[r2SCAN+D4] ordered Cd0.5Zn0.5Te [R3m], Al-on-Zn substitution (Al_Zn), 1 out of 7: calculated largest spacing between adjacent energy levels near the Fermi level = 1.184 eV, calculated HOMO-LUMO energy gap ΔEHL = 0.000 eV
[AM05] Ta2Si [Pnma], neutral Ta vacancy (9-fold site), 24-atom cell, Si-rich (remark: doubtful: it includes the strain energy of another functional's geometry): defect formation enthalpy ΔHf = 2.97 eV
[r2SCAN+D3(BJ)] Cs2F5MoO [I4mm], (100) surface, t_film = 6.4 Å: maximum local spin moment = 0.522 μ_B
[DFT-r2SCAN] AgAsCaO4 [I-4], neutral F interstitial (F_i), supercell size: 28 atoms: displacement d_max of the most displaced host atom = 1.237 Å
[HISS] Pd4Cu5 [Immm], (010) surface, 8.0 Å film: E_vac − EF = 4.69 eV
[DFT-HSE06] AgLa2Pt3Sn4 [P-4m2], Ge-on-Sn substitution (Ge_Sn) (site 2 of 3), 1 out of 16: DOS within ~0.4 eV of EF = 0.354 states/eV per atom
[MACE-MPA-0 (machine-learned potential)] InBi [P-6m2], (11-20) surface, 12.0 Å film: surface energy per unit area = 0.23 J/m^2
[DFT-r2SCAN] Hf4S8Te2Zr [C2/m], two-dimensional crystal, 1 ML: E_vac − E_VBM = 5.29 eV
[r2SCAN+SOC] GaLa2Te [Cmcm], (001) surface, t_film = 13.1 Å (remark: doubtful: it includes the strain energy of another functional's geometry): surface energy per unit area = 0.86 J/m^2
[DFT (LDA)] TiSiC2 [P-4m2]: calculated largest spacing between adjacent energy levels near the Fermi level = 0.258 eV, calculated HOMO-LUMO energy gap ΔEHL = 0.258 eV
[DFT-r2SCAN] ScAl2N3 [Cm], neutral F interstitial, 36-atom cell: calculated largest spacing between adjacent energy levels near the Fermi level = 2.989 eV, calculated HOMO-LUMO energy gap ΔEHL = 0.756 eV
[DFT-HSE06] CrCs2I6Li [P-3m1], neutral interstitial I (I_i), 30-atom supercell, elemental reference states (remark: doubtful: it includes the strain energy of another functional's geometry): defect formation enthalpy ΔHf = 1.35 eV
[DFT-PBEsol] ordered Cd0.5Zn0.5O [Pna21]: calculated HOMO-LUMO energy gap ΔEHL = 0.033 eV
[OFR2] Ti3Ag [P4/nmm], Au substituting for Ag, 1 in 8: DOS within ~0.4 eV of EF = 1.158 states/eV per atom
[DFT-PBEsol] Ba2O6TaTi [Fm-3m] (remark: doubtful): DOS within ~0.4 eV of EF = 0.209 states/eV per atom
[DFT-r2SCAN] Ge2LaNiZn [I-4m2], (100) surface, t_film = 8.3 Å: DOS within ~0.2 eV of EF = 0.528 states/eV per atom
[DFT-r2SCAN] Rh2Ta [Pnma], (001) surface, t_film = 16.5 Å: DOS within ~0.2 eV of EF = 0.494 states/eV per atom
[optB88-vdW] GeN2Sr6 [C2/m], (010) surface, t_film = 7.9 Å (remark: doubtful: it includes the strain energy of another functional's geometry): surface energy per unit area = 0.52 J/m^2
[DFT-HSE06] O2Ta [P21/c], (001) surface, t_film = 10.1 Å: E_vac − E_VBM = 4.81 eV
[HSE12s] C6Hf2Ta3V [C2/m], (100) surface, t_film = 9.4 Å: DOS within ~0.2 eV of EF = 0.328 states/eV per atom
[WC] ordered Ba0.5Sr0.25Ca0.25 [P4mm], (110) surface, t_film = 10.1 Å: E_vac − EF = 1.04 eV
[vdW-DF-cx] awaruite (FeNi3), In-on-Ni substitution (In_Ni), dopant: In, 16.7%: DOS within ~0.4 eV of EF = 1.084 states/eV per atom, spin polarisation near the Fermi level = -65.58 %, net spin magnetic moment per cell = 8.176 μ_B, maximum local spin moment = 2.659 μ_B
[vdW-DF-C09] Bi2CaO4 [C2/m]: heat of formation = -1.88 eV atom⁻¹
[DFT-HSE06] In4Al3Sb7 [Cm], neutral O interstitial, 42-atom cell, from the pure elements (remark: doubtful: it includes the strain energy of another functional's geometry): defect formation enthalpy ΔHf = -1.85 eV